DFT results

Task: estimate the rVV10 result for ordered Hf<sub>0.5</sub>Ti<sub>0.5</sub>SeTe (P3m1, #156).
Answer: lowest q = 0 optical phonon frequency ν<sub>opt</sub> (minus sign if imaginary) 22.23 cm^-1

Task: estimate the DFT (PBEsol) result for ordered In<sub>0.2</sub>Ga<sub>0.8</sub>P<sub>0.2</sub>As<sub>0.8</sub> (R3m, #160) (biaxial ε<sub>∥</sub> = -0.75%, (0001) plane).
Answer: lowest q = 0 optical phonon frequency ν<sub>opt</sub> (minus sign if imaginary) 36.53 cm^-1

Task: estimate the SevenNet-0 (machine-learned potential) result for Ga<sub>5</sub>AlP<sub>2</sub>As<sub>4</sub> (R3, #146) (uniaxial strain ε = +1.2% along [1-100]).
Answer: lowest q = 0 optical phonon frequency ν<sub>opt</sub> (minus sign if imaginary) 74.42 cm^-1

Q: What does AM05 give for IrRh (P-6m2)?
A: The lowest q = 0 optical phonon frequency ν<sub>opt</sub> (minus sign if imaginary) is 148.9 cm^-1.

Task: estimate the DFT (PBEsol) result for ordered K<sub>0.5</sub>Na<sub>0.5</sub>ZnP (P4mm, #99) (in the RbNaZn<sub>2</sub>P<sub>2</sub> lattice).
Answer: lowest q = 0 optical phonon frequency ν<sub>opt</sub> (minus sign if imaginary) 93.30 cm^-1

Task: estimate the hybrid DFT (HSE06) result for Sc2P (P4/nmm).
Answer: lowest q = 0 optical phonon frequency ν<sub>opt</sub> (minus sign if imaginary) 166.8 cm^-1

Task: estimate the DFT (PBEsol) result for NiPdZn<sub>10</sub> (C2/m, #12).
Answer: lowest q = 0 optical phonon frequency ν<sub>opt</sub> (minus sign if imaginary) 89.74 cm^-1

Task: estimate the DFT (r2SCAN) result for antiperovskite Sc3InN (Pm-3m) (-2% uniaxial strain along [111]).
Answer: lowest q = 0 optical phonon frequency ν<sub>opt</sub> (minus sign if imaginary) 153.0 cm^-1

Q: What does DFT (r2SCAN) give for Sc<sub>2</sub>ZnSnO<sub>6</sub> (R3, #146) (uniaxial strain ε = -2% along [0001])?
A: The lowest q = 0 optical phonon frequency ν<sub>opt</sub> (minus sign if imaginary) is 123.4 cm^-1, the mean electronic dielectric constant ε<sub>∞</sub> is 4.301, the orientationally averaged refractive index in the long-wavelength limit is 2.074 and the n<sub>e</sub> − n<sub>o</sub> is -0.073.

Q: What does DFT (PBEsol) give for RbO4Cl (I-42m)?
A: The lowest q = 0 optical phonon frequency ν<sub>opt</sub> (minus sign if imaginary) is 37.89 cm^-1.

Task: estimate the DFT (r2SCAN) result for In<sub>6</sub>NP<sub>4</sub>As (R3, #146) (biaxial ε<sub>∥</sub> = -2%, (0001) plane).
Answer: lowest q = 0 optical phonon frequency ν<sub>opt</sub> (minus sign if imaginary) 52.67 cm^-1

Task: estimate the DFT (PBEsol) result for Ca4AuZn (P4/mmm).
Answer: lowest q = 0 optical phonon frequency ν<sub>opt</sub> (minus sign if imaginary) 42.49 cm^-1, basal-plane resistivity due to electron-phonon scattering at 300 K 19.07 micro-ohm cm, phonon contribution to the c-axis resistivity at 300 K 16.54 micro-ohm cm, electron-phonon coupling parameter 0.283 and mean free path of electrons at 300 K 9.104 nm

Q: What does hybrid DFT (HSE06) give for Sr<sub>4</sub>SnTe<sub>5</sub> (R-3m, #166)?
A: The lowest q = 0 optical phonon frequency ν<sub>opt</sub> (minus sign if imaginary) is 33.61 cm^-1.

Task: estimate the LC-ωPBE+SOC result for RbMg<sub>4</sub>Sb<sub>3</sub> (P4/mmm, #123) (at 2 GPa).
Answer: lowest q = 0 optical phonon frequency ν<sub>opt</sub> (minus sign if imaginary) 56.03 cm^-1

Q: What does DFT (r2SCAN) give for MoCo (P4/mmm) (+2% biaxial strain in the (001) plane)?
A: The lowest q = 0 optical phonon frequency ν<sub>opt</sub> (minus sign if imaginary) is 169.6 cm^-1.

Task: estimate the DFT (PBEsol) result for Ga<sub>4</sub>P<sub>3</sub>Bi (R3m, #160).
Answer: lowest q = 0 optical phonon frequency ν<sub>opt</sub> (minus sign if imaginary) 30.07 cm^-1

Q: What does DFT (PBEsol) give for CaZnPN (P4/nmm)?
A: The lowest q = 0 optical phonon frequency ν<sub>opt</sub> (minus sign if imaginary) is -138.4 cm^-1.

Q: What does PET-OMAD-S (machine-learned potential) give for ordered Mg<sub>0.5</sub>Cd<sub>0.25</sub>Zn<sub>0.25</sub>Te (I-4, #82)?
A: The lowest q = 0 optical phonon frequency ν<sub>opt</sub> (minus sign if imaginary) is 44.47 cm^-1, the directionally averaged lattice thermal conductivity κ<sub>L</sub> at 300 K is 5.739 W m-1 K-1, the 300 K lattice thermal conductivity (LTC) transverse to the c axis is 5.863 W m-1 K-1, the phonon thermal conductivity along the c-axis at 300 K is 5.491 W m-1 K-1 and the orientation-averaged phonon thermal conductivity at 300 K for isotopically pure material is 5.851 W m-1 K-1.

Q: What does DFT (r2SCAN) give for wurtz-stannite copper zinc silicon sulfide (uniaxial strain ε = +2.25% along [001])?
A: The lowest q = 0 optical phonon frequency ν<sub>opt</sub> (minus sign if imaginary) is 67.63 cm^-1, the mean electronic dielectric constant ε<sub>∞</sub> is 6.716 and the orientationally averaged refractive index in the long-wavelength limit is 2.592.

Task: estimate the DFT (r2SCAN) result for Mg<sub>2</sub>La (Fd-3m, #227) (in the Mg<sub>2</sub>Y lattice).
Answer: lowest q = 0 optical phonon frequency ν<sub>opt</sub> (minus sign if imaginary) 73.45 cm^-1

Task: estimate the r2SCAN+D3(BJ)-ATM result for 3R-ScCuO<sub>2</sub> (uniaxial strain ε = -1.6% along [1-100]).
Answer: lowest q = 0 optical phonon frequency ν<sub>opt</sub> (minus sign if imaginary) 137.4 cm^-1, mean electronic dielectric constant ε<sub>∞</sub> 5.557 and orientationally averaged refractive index in the long-wavelength limit 2.357

Q: What does DFT (r2SCAN) give for ordered TiSnTe<sub>1.5</sub>S<sub>0.5</sub>Se<sub>2</sub> (P1, #1) ([010]–[001] shear strain: +1.2%)?
A: The lowest q = 0 optical phonon frequency ν<sub>opt</sub> (minus sign if imaginary) is 31.58 cm^-1.

Q: What does DFT (r2SCAN) give for Si<sub>2</sub>Ge<sub>3</sub>C (Imm2, #44)?
A: The lowest q = 0 optical phonon frequency ν<sub>opt</sub> (minus sign if imaginary) is 106.1 cm^-1.

Task: estimate the hybrid DFT (HSE06) result for ordered Hf<sub>0.5</sub>Ti<sub>0.5</sub>Ge<sub>2</sub> (Amm2, #38).
Answer: lowest q = 0 optical phonon frequency ν<sub>opt</sub> (minus sign if imaginary) 96.19 cm^-1